Calculated properties

When the (021) surface of Sc6O5 (space group C2/m) is calculated with r2SCAN, the E_vac − EF is 3.1 eV.
We ran r²SCAN+rVV10 on the (111) facet of Bi1 Ni1 O3 (space group P21/c, monoclinic) and found that its E_vac − EF is 5.7 eV.
When the (211) surface of BaNbS3 (space group Pm-3m) is calculated with r2SCAN, the E_vac − EF is 4.6 eV.
When the (210) facet of Pd1 Sc1 Si1 (space group Pnma, orthorhombic) is calculated with r2SCAN, the E_vac − EF is 4.3 eV.
When the (100) facet of As1 Pt1 Sr1 (space group P213, cubic) is calculated with r²SCAN+rVV10, the E_vac − EF is 3.3 eV.
We ran r2SCAN on the (02-21) facet of Mo4 Nb1 (space group R-3m, rhombohedral) and found that its E_vac − EF is 3.9 eV.
We ran r²SCAN+rVV10 on the (20-23) facet of Mo1 Sn2 (space group P6222, hexagonal) and found that its E_vac − EF is 4.4 eV.
We ran PBEsol on the (10-12) surface of NiAs-type ScTe (space group P63/mmc) and found that its E_vac − EF is 3.3 eV.